DFT results

PET-OMat-S (machine-learned potential) predicts that tetragonal Pb₃SnSeTe₃ (space group P4/mmm, tetragonal) ((001) biaxial strain, ε = +3%) has an energy difference ΔE with respect to the unstrained lattice of 17.65 meV atom⁻¹ and an average in-plane normal stress (+ tensile, − compressive) of 2.631 GPa.